Computed values

H-Ge(111) surface with each top Ge atom singly terminated, etch step (*Ge)3GeH + H2O(g) + NH3(g) → (*Ge)3Ge(OH) + H2(g) + NH3(g) (H2O replacing H, with NH3 as the proton's relay), in-plane cell area of 1.25 nm²
functional: HSE06-D3(BJ)//r2SCAN+rVV10 with a CCSD(T) cluster correction
remark: r2SCAN+rVV10 missed its lab check on barriers
activation barrier (from the adsorbed state): 1.74 eV
transition-state energy (relative to the separated reactants): 1.25 eV
reverse barrier (from the adsorbed products): 1.47 eV

α-cristobalite SiO₂(101) slab terminated by 4.9 single Si–OH groups per nm² of surface, etch step (*O)2(*S)SiF + HCl(g) → (*O)2SiClF + *SH (HCl breaking the Si-S back bond; S in place of one of the site's O neighbours), in-plane cell area of 1.63 nm²
functional: rev-vdW-DF2//r2SCAN+rVV10
remark: r2SCAN+rVV10 missed its lab check on barriers
activation barrier (from the adsorbed state): 1.20 eV
transition-state energy (relative to the separated reactants): 0.91 eV
reverse barrier: 0.18 eV
overall barrier (largest rise from any state to a later one): 1.20 eV